Relaxed structures from a DFT study of interstitial V at the Frank partial of interstitial type in Si (Fd-3m)

They can include metastable forms and reference structures, such as a clean host or a free molecule. Learned potentials proposed many of the starting structures, and made any amorphous part.

The defect in the dipole's cell (Si624V, net moment 3 μB), relaxed in r2SCAN:
625
Lattice="20.0514 -20.3168 -0.0005 20.2121 20.3168 -0.0013 0 0 15.3992" pbc="T T T"
Si 25.359 -12.408 0.018
Si 18.649 -9.767 0.016
Si 14.137 -9.139 0
Si 20.896 -9.027 0.036
Si 14.145 -6.754 0.04
Si 25.58 6.808 0.032
Si 18.806 9.017 0.037
Si 21.054 9.769 0.015
Si 14.339 12.392 0.018
Si 25.374 -10.067 0.055
Si 27.659 -9.545 0.099
Si 27.654 -7.167 0.112
Si 20.913 -6.681 0.076
Si 29.928 -6.62 0.109
Si 23.189 -6.01 0.097
Si 16.379 -5.892 0.065
Si 29.951 -4.243 0.129
Si 23.22 -3.644 0.136
Si 16.389 -3.514 0.116
Si 11.803 -2.807 0.118
Si 18.666 -2.74 0.126
Si 21.053 2.745 0.128
Si 28.018 2.986 0.129
Si 23.336 3.524 0.122
Si 16.462 3.6 0.138
Si 23.35 5.91 0.067
Si 16.506 5.975 0.098
Si 9.783 6.55 0.13
Si 18.786 6.666 0.077
Si 12.049 7.128 0.117
Si 12.047 9.507 0.098
Si 14.328 10.048 0.056
Si 25.499 -2.964 0.16
Si 18.716 -0.368 0.19
Si 20.991 0.372 0.191
Si 14.174 2.89 0.166
Si 9.762 4.155 0.175
Si 25.442 -0.568 0.28
Si 14.179 0.471 0.278
Si 11.917 -0.295 0.425
Si 27.701 -0.012 0.511
Si 8.293 -1.335 1.469
Si 31.261 1.385 1.453
Si 6.005 -1.135 1.595
Si 33.576 1.169 1.644
Si 35.796 -1.93 1.746
Si 33.676 -1.099 1.663
Si 5.946 1.126 1.652
Si 3.834 1.952 1.738
Si 37.792 1.979 1.735
Si 22.074 18.349 1.731
Si 19.728 -19.149 1.751
Si 17.558 -15.996 1.835
Si 6.384 -4.759 1.839
Si 8.503 -3.628 1.839
Si 31.192 3.727 1.815
Si 33.328 4.817 1.836
Si 22.125 16.008 1.833
Si 19.925 19.157 1.75
Si 24.118 -16.067 1.868
Si 19.754 -15.209 1.854
Si 26.445 -13.262 1.943
Si 13.101 -13.173 1.865
Si 19.754 -12.879 1.896
Si 15.282 -12.216 1.886
Si 21.989 -12.158 1.918
Si 15.284 -9.859 1.924
Si 10.824 -9.543 1.889
Si 17.511 -9.015 1.945
Si 10.862 -7.171 1.885
Si 33.325 -4.74 1.896
Si 35.614 -4.238 1.867
Si 6.363 4.731 1.897
Si 28.882 7.27 1.882
Si 22.204 9.03 1.943
Si 28.897 9.638 1.886
Si 24.43 9.896 1.921
Si 17.707 12.152 1.917
Si 24.434 12.253 1.884
Si 19.94 12.883 1.895
Si 13.254 13.249 1.943
Si 26.615 13.234 1.863
Si 19.932 15.215 1.852
Si 28.745 -10.458 2.029
Si 22.008 -9.825 1.959
Si 24.284 -9.209 1.983
Si 31.008 -7.525 2.035
Si 24.299 -6.851 2.019
Si 17.524 -6.654 1.987
Si 26.581 -6.248 2.045
Si 12.986 -6.018 1.969
Si 19.785 -5.888 2.006
Si 12.972 -3.586 2.034
Si 19.815 -3.524 2.047
Si 15.234 -2.734 2.049
Si 24.502 2.735 2.046
Si 19.897 3.526 2.047
Si 26.738 3.684 2.024
Si 19.93 5.89 2.005
Si 26.76 6.107 1.957
Si 13.117 6.197 2.045
Si 22.193 6.667 1.984
Si 15.397 6.821 2.02
Si 8.699 7.482 2.04
Si 15.417 9.184 1.984
Si 17.691 9.816 1.959
Si 10.963 10.419 2.027
Si 26.61 -3.85 2.078
Si 28.928 -3.354 2.11
Si 22.102 -2.803 2.065
Si 22.124 -0.421 2.125
Si 17.577 0.42 2.123
Si 17.607 2.796 2.066
Si 10.797 3.15 2.134
Si 13.078 3.792 2.081
Si 15.31 -0.34 2.176
Si 24.391 0.327 2.181
V 28.673 1.574 2.194
Si 10.878 0.715 2.425
Si 28.749 -1.028 2.486
Si 8.822 -0.067 3.332
Si 30.754 0.108 3.361
Si 5.026 -1.923 3.542
Si 32.461 -1.576 3.57
Si 2.869 -1.159 3.646
Si 36.778 1.173 3.645
Si 7.147 1.594 3.572
Si 34.621 1.952 3.561
Si 20.744 -18.346 3.68
Si 36.819 -1.141 3.663
Si 2.832 1.153 3.662
Si 18.908 18.355 3.678
Si 20.829 -16.005 3.774
Si 23.047 -15.271 3.796
Si 16.471 -15.224 3.768
Si 23.08 -12.959 3.84
Si 16.437 -12.902 3.809
Si 18.649 -12.103 3.826
Si 11.984 -10.175 3.818
Si 9.711 -6.526 3.802
Si 5.178 -4.211 3.755
Si 9.728 -4.138 3.788
Si 32.24 -3.88 3.816
Si 7.448 3.876 3.819
Si 34.513 4.246 3.755
Si 30.023 4.343 3.772
Si 30.057 6.691 3.807
Si 32.176 7.798 3.797
Si 27.747 10.271 3.816
Si 21.054 12.111 3.823
Si 27.787 12.633 3.795
Si 23.265 12.923 3.806
Si 16.615 12.958 3.838
Si 23.223 15.245 3.764
Si 16.637 15.275 3.793
Si 18.853 16.011 3.772
Si 25.36 -12.407 3.869
Si 25.374 -10.067 3.907
Si 18.652 -9.763 3.867
Si 14.14 -9.134 3.854
Si 20.898 -9.023 3.888
Si 14.147 -6.75 3.892
Si 20.919 -6.675 3.927
Si 23.195 -6 3.947
Si 16.38 -5.89 3.916
Si 23.351 5.909 3.909
Si 16.506 5.975 3.948
Si 18.786 6.666 3.926
Si 25.582 6.801 3.886
Si 18.806 9.017 3.887
Si 25.589 9.194 3.85
Si 21.054 9.769 3.865
Si 14.328 10.048 3.907
Si 14.338 12.393 3.869
Si 27.66 -9.545 3.952
Si 27.657 -7.167 3.969
Si 29.93 -6.619 3.989
Si 29.945 -4.243 4.045
Si 23.233 -3.63 3.985
Si 16.39 -3.513 3.967
Si 25.514 -2.936 4.012
Si 11.802 -2.807 3.969
Si 18.667 -2.739 3.977
Si 18.715 -0.368 4.041
Si 20.99 0.371 4.041
Si 21.053 2.744 3.974
Si 14.174 2.89 4.016
Si 27.975 3.097 3.976
Si 23.336 3.524 3.958
Si 16.462 3.6 3.988
Si 9.762 4.155 4.025
Si 9.784 6.55 3.98
Si 12.049 7.128 3.967
Si 12.046 9.507 3.951
Si 25.503 -0.533 4.122
Si 14.179 0.47 4.129
Si 27.777 0.105 4.241
Si 11.916 -0.295 4.276
Si 8.292 -1.334 5.32
Si 31.362 1.377 5.331
Si 6.004 -1.134 5.444
Si 33.689 -1.107 5.494
Si 5.945 1.126 5.502
Si 33.65 1.157 5.464
Si 19.728 -19.148 5.599
Si 35.806 -1.941 5.58
Si 3.833 1.952 5.588
Si 37.791 1.98 5.581
Si 22.073 18.35 5.579
Si 19.924 19.157 5.597
Si 24.118 -16.067 5.718
Si 17.561 -15.995 5.686
Si 19.757 -15.207 5.704
Si 13.096 -13.188 5.72
Si 19.758 -12.876 5.747
Si 15.278 -12.222 5.74
Si 10.817 -9.552 5.742
Si 10.859 -7.177 5.739
Si 6.383 -4.757 5.69
Si 33.327 -4.734 5.746
Si 35.619 -4.246 5.717
Si 8.503 -3.627 5.689
Si 31.189 3.684 5.672
Si 6.364 4.731 5.747
Si 33.312 4.801 5.687
Si 28.854 7.247 5.739
Si 28.892 9.62 5.743
Si 24.433 12.253 5.735
Si 19.94 12.882 5.744
Si 26.614 13.235 5.715
Si 19.932 15.214 5.701
Si 22.125 16.009 5.682
Si 26.446 -13.263 5.793
Si 21.993 -12.153 5.768
Si 15.282 -9.865 5.776
Si 22.014 -9.818 5.81
Si 24.289 -9.197 5.834
Si 17.51 -9.016 5.797
Si 17.524 -6.655 5.838
Si 12.983 -6.021 5.821
Si 26.736 6.069 5.819
Si 22.195 6.665 5.832
Si 22.205 9.029 5.792
Si 15.417 9.184 5.834
Si 17.691 9.816 5.808
Si 24.429 9.896 5.773
Si 17.707 12.152 5.766
Si 13.253 13.253 5.793
Si 28.746 -10.458 5.881
Si 31.01 -7.53 5.899
Si 24.31 -6.835 5.869
Si 26.591 -6.224 5.894
Si 19.786 -5.887 5.856
Si 26.623 -3.818 5.928
Si 12.971 -3.588 5.885
Si 19.818 -3.523 5.897
Si 22.106 -2.799 5.913
Si 15.233 -2.735 5.899
Si 24.488 2.734 5.886
Si 17.608 2.795 5.915
Si 19.899 3.525 5.896
Si 26.739 3.629 5.907
Si 13.079 3.792 5.932
Si 19.931 5.889 5.853
Si 13.118 6.197 5.896
Si 15.398 6.82 5.87
Si 8.7 7.482 5.891
Si 10.965 10.415 5.884
Si 28.905 -3.191 5.986
Si 22.134 -0.42 5.97
Si 15.309 -0.341 6.026
Si 24.404 0.333 6.016
Si 17.576 0.419 5.973
Si 10.798 3.15 5.985
Si 28.824 -0.765 6.266
Si 10.876 0.715 6.276
Si 8.82 -0.066 7.183
Si 30.847 0.086 7.19
Si 5.024 -1.921 7.391
Si 32.519 -1.581 7.432
Si 7.144 1.594 7.423
Si 34.636 1.945 7.409
Si 20.743 -18.346 7.529
Si 2.867 -1.158 7.495
Si 36.816 -1.143 7.506
Si 2.83 1.153 7.512
Si 36.79 1.171 7.499
Si 18.906 18.354 7.523
Si 20.832 -16.005 7.623
Si 23.049 -15.27 7.646
Si 16.469 -15.225 7.616
Si 5.176 -4.208 7.604
Si 9.727 -4.139 7.638
Si 29.975 4.185 7.628
Si 34.511 4.238 7.602
Si 32.133 7.736 7.645
Si 27.786 12.632 7.646
Si 23.222 15.245 7.613
Si 16.64 15.271 7.644
Si 18.855 16.011 7.622
Si 23.083 -12.957 7.69
Si 16.44 -12.903 7.659
Si 25.362 -12.403 7.718
Si 18.652 -12.1 7.676
Si 11.963 -10.218 7.666
Si 18.656 -9.76 7.717
Si 14.124 -9.157 7.703
Si 20.904 -9.015 7.737
Si 14.139 -6.766 7.741
Si 9.71 -6.526 7.653
Si 32.243 -3.874 7.667
Si 7.448 3.876 7.669
Si 29.998 6.577 7.651
Si 25.575 6.799 7.741
Si 18.807 9.017 7.736
Si 25.588 9.192 7.702
Si 21.055 9.767 7.715
Si 27.744 10.27 7.668
Si 21.054 12.109 7.673
Si 14.339 12.394 7.718
Si 23.263 12.924 7.655
Si 16.616 12.956 7.688
Si 25.378 -10.062 7.756
Si 27.663 -9.536 7.8
Si 27.659 -7.156 7.816
Si 20.928 -6.664 7.777
Si 29.925 -6.583 7.831
Si 23.207 -5.98 7.797
Si 16.374 -5.898 7.766
Si 23.249 -3.604 7.836
Si 16.387 -3.518 7.816
Si 11.802 -2.808 7.819
Si 18.666 -2.741 7.826
Si 21.054 2.745 7.824
Si 27.919 2.817 7.822
Si 23.337 3.524 7.811
Si 16.464 3.599 7.838
Si 23.345 5.908 7.762
Si 16.507 5.975 7.797
Si 9.784 6.549 7.83
Si 18.787 6.665 7.776
Si 12.05 7.125 7.819
Si 12.048 9.503 7.803
Si 14.329 10.049 7.756
Si 29.937 -4.189 7.875
Si 25.536 -2.9 7.862
Si 18.718 -0.369 7.889
Si 20.995 0.371 7.888
Si 14.176 2.889 7.866
Si 9.761 4.155 7.875
Si 25.528 -0.475 7.973
Si 14.178 0.47 7.978
Si 11.916 -0.295 8.125
Si 27.793 0.284 8.112
Si 8.29 -1.334 9.169
Si 31.372 1.358 9.181
Si 6.001 -1.134 9.295
Si 33.66 1.152 9.313
Si 35.83 -1.945 9.44
Si 33.722 -1.111 9.361
Si 5.94 1.126 9.353
Si 3.828 1.952 9.44
Si 37.796 1.979 9.436
Si 22.071 18.35 9.428
Si 19.921 19.157 9.445
Si 19.73 -19.149 9.452
Si 17.562 -15.996 9.533
Si 6.381 -4.755 9.538
Si 8.501 -3.626 9.538
Si 31.194 3.66 9.53
Si 33.311 4.792 9.536
Si 22.125 16.01 9.532
Si 24.118 -16.068 9.568
Si 19.757 -15.207 9.552
Si 26.446 -13.262 9.642
Si 13.089 -13.198 9.565
Si 19.761 -12.876 9.595
Si 15.272 -12.226 9.586
Si 21.995 -12.151 9.617
Si 15.28 -9.869 9.623
Si 10.814 -9.561 9.589
Si 17.508 -9.018 9.644
Si 10.859 -7.183 9.585
Si 33.328 -4.735 9.594
Si 35.622 -4.248 9.566
Si 6.364 4.731 9.597
Si 28.848 7.226 9.584
Si 22.204 9.028 9.644
Si 28.892 9.606 9.587
Si 24.427 9.896 9.622
Si 17.708 12.151 9.616
Si 24.431 12.254 9.584
Si 19.941 12.882 9.594
Si 26.611 13.239 9.563
Si 13.254 13.254 9.642
Si 19.933 15.214 9.551
Si 28.747 -10.456 9.728
Si 22.016 -9.816 9.658
Si 24.291 -9.193 9.683
Si 31.007 -7.516 9.736
Si 24.312 -6.83 9.718
Si 17.524 -6.657 9.686
Si 26.593 -6.216 9.743
Si 12.982 -6.026 9.669
Si 19.787 -5.886 9.705
Si 12.97 -3.591 9.733
Si 19.818 -3.522 9.746
Si 15.232 -2.737 9.748
Si 24.486 2.74 9.748
Si 19.903 3.524 9.748
Si 26.745 3.604 9.738
Si 19.93 5.889 9.705
Si 26.733 6.049 9.667
Si 13.119 6.193 9.745
Si 22.194 6.663 9.686
Si 15.399 6.82 9.719
Si 8.7 7.483 9.739
Si 15.418 9.183 9.682
Si 17.692 9.814 9.658
Si 10.963 10.424 9.728
Si 26.627 -3.808 9.778
Si 28.905 -3.167 9.831
Si 22.107 -2.795 9.764
Si 22.133 -0.418 9.821
Si 17.577 0.418 9.821
Si 17.611 2.794 9.766
Si 10.798 3.15 9.834
Si 13.079 3.79 9.781
Si 15.309 -0.342 9.875
Si 24.401 0.342 9.872
Si 28.809 -0.724 10.132
Si 10.877 0.715 10.125
Si 8.821 -0.066 11.031
Si 30.848 0.086 11.044
Si 5.02 -1.92 11.242
Si 32.52 -1.582 11.28
Si 2.862 -1.159 11.346
Si 7.145 1.595 11.271
Si 34.633 1.943 11.264
Si 20.735 -18.347 11.387
Si 36.829 -1.143 11.365
Si 2.824 1.153 11.366
Si 36.788 1.171 11.352
Si 18.915 18.353 11.379
Si 20.83 -16.006 11.473
Si 23.048 -15.271 11.495
Si 16.472 -15.225 11.463
Si 23.082 -12.958 11.539
Si 16.44 -12.903 11.504
Si 18.652 -12.1 11.523
Si 11.962 -10.218 11.513
Si 9.709 -6.526 11.498
Si 5.176 -4.208 11.454
Si 9.727 -4.139 11.485
Si 32.246 -3.875 11.515
Si 7.447 3.876 11.518
Si 29.974 4.18 11.478
Si 34.516 4.237 11.45
Si 29.999 6.574 11.498
Si 32.132 7.735 11.491
Si 25.588 9.188 11.548
Si 27.742 10.271 11.507
Si 21.053 12.11 11.523
Si 27.785 12.633 11.489
Si 23.262 12.926 11.504
Si 16.618 12.955 11.538
Si 23.221 15.247 11.464
Si 16.642 15.269 11.493
Si 18.856 16.01 11.471
Si 25.361 -12.405 11.567
Si 25.377 -10.063 11.604
Si 18.656 -9.76 11.565
Si 27.662 -9.538 11.648
Si 14.124 -9.157 11.55
Si 20.904 -9.016 11.586
Si 14.139 -6.766 11.59
Si 20.926 -6.666 11.625
Si 23.205 -5.982 11.646
Si 16.374 -5.898 11.614
Si 23.347 5.906 11.617
Si 16.507 5.975 11.648
Si 18.787 6.665 11.627
Si 25.577 6.793 11.589
Si 18.806 9.017 11.587
Si 12.048 9.503 11.645
Si 21.054 9.768 11.565
Si 14.329 10.047 11.605
Si 14.341 12.392 11.566
Si 27.658 -7.158 11.662
Si 29.924 -6.584 11.671
Si 29.939 -4.19 11.712
Si 23.246 -3.606 11.686
Si 16.386 -3.519 11.665
Si 25.533 -2.903 11.712
Si 11.802 -2.808 11.668
Si 18.665 -2.742 11.675
Si 18.715 -0.37 11.738
Si 20.991 0.371 11.738
Si 21.057 2.744 11.68
Si 27.912 2.819 11.678
Si 14.175 2.888 11.715
Si 23.342 3.522 11.675
Si 16.463 3.599 11.688
Si 9.761 4.155 11.724
Si 9.784 6.549 11.679
Si 12.05 7.125 11.665
Si 25.519 -0.479 11.827
Si 14.179 0.469 11.827
Si 11.916 -0.296 11.974
Si 27.774 0.286 11.993
Si 8.291 -1.334 13.018
Si 31.358 1.365 13.037
Si 6.003 -1.134 13.143
Si 33.717 -1.111 13.212
Si 5.945 1.126 13.202
Si 33.646 1.153 13.168
Si 19.716 -19.149 13.309
Si 35.826 -1.945 13.29
Si 3.833 1.951 13.288
Si 37.776 1.977 13.298
Si 22.071 18.351 13.283
Si 19.921 19.157 13.304
Si 24.117 -16.068 13.417
Si 17.56 -15.996 13.384
Si 19.756 -15.209 13.402
Si 13.098 -13.189 13.408
Si 19.757 -12.878 13.444
Si 15.279 -12.223 13.431
Si 10.816 -9.553 13.435
Si 10.859 -7.178 13.432
Si 6.382 -4.757 13.387
Si 33.333 -4.741 13.439
Si 35.624 -4.248 13.414
Si 8.502 -3.627 13.387
Si 31.201 3.68 13.38
Si 6.363 4.731 13.446
Si 33.32 4.8 13.382
Si 28.85 7.248 13.425
Si 28.89 9.622 13.428
Si 24.432 12.255 13.432
Si 19.94 12.883 13.445
Si 26.613 13.236 13.41
Si 19.931 15.215 13.403
Si 22.124 16.01 13.384
Si 26.445 -13.263 13.491
Si 21.991 -12.154 13.466
Si 15.282 -9.866 13.471
Si 22.012 -9.82 13.507
Si 24.288 -9.2 13.531
Si 17.509 -9.018 13.492
Si 17.523 -6.657 13.535
Si 12.983 -6.022 13.517
Si 26.739 6.059 13.517
Si 22.195 6.665 13.537
Si 22.204 9.029 13.494
Si 15.417 9.184 13.533
Si 17.691 9.816 13.509
Si 24.428 9.898 13.468
Si 17.707 12.153 13.468
Si 13.256 13.248 13.489
Si 28.746 -10.458 13.576
Si 31.01 -7.53 13.572
Si 24.307 -6.839 13.566
Si 26.589 -6.229 13.59
Si 19.785 -5.888 13.553
Si 26.623 -3.825 13.623
Si 12.971 -3.589 13.582
Si 19.815 -3.525 13.595
Si 22.102 -2.801 13.614
Si 15.233 -2.736 13.597
Si 24.499 2.732 13.614
Si 17.608 2.795 13.616
Si 19.899 3.525 13.598
Si 26.762 3.615 13.601
Si 13.078 3.792 13.63
Si 19.931 5.889 13.556
Si 13.118 6.197 13.594
Si 15.398 6.82 13.569
Si 8.699 7.482 13.588
Si 10.964 10.415 13.571
Si 28.907 -3.195 13.666
Si 22.124 -0.422 13.671
Si 15.31 -0.342 13.725
Si 24.389 0.329 13.725
Si 17.577 0.419 13.671
Si 10.797 3.15 13.684
Si 28.794 -0.773 13.996
Si 10.877 0.715 13.974
Si 8.822 -0.068 14.881
Si 30.827 0.062 14.879
Si 5.026 -1.923 15.091
Si 32.506 -1.593 15.123
Si 7.147 1.594 15.121
Si 34.589 1.944 15.134
Si 20.744 -18.347 15.231
Si 2.869 -1.159 15.196
Si 36.813 -1.142 15.221
Si 2.832 1.153 15.212
Si 36.754 1.171 15.215
Si 18.904 18.356 15.234
Si 20.829 -16.006 15.323
Si 23.047 -15.271 15.345
Si 16.471 -15.227 15.313
Si 9.711 -6.525 15.348
Si 5.178 -4.211 15.304
Si 9.728 -4.138 15.335
Si 34.513 4.242 15.301
Si 30.018 4.327 15.311
Si 30.046 6.677 15.335
Si 32.171 7.786 15.336
Si 27.787 12.634 15.339
Si 23.223 15.245 15.313
Si 16.637 15.274 15.347
Si 18.852 16.012 15.323
Si 23.079 -12.959 15.389
Si 16.436 -12.905 15.355
Si 18.648 -12.105 15.373
Si 11.979 -10.183 15.362
Si 32.252 -3.888 15.361
Si 7.448 3.876 15.368
Si 25.588 9.199 15.395
Si 27.746 10.273 15.358
Si 21.053 12.111 15.373
Si 23.264 12.924 15.354
Si 16.615 12.958 15.39
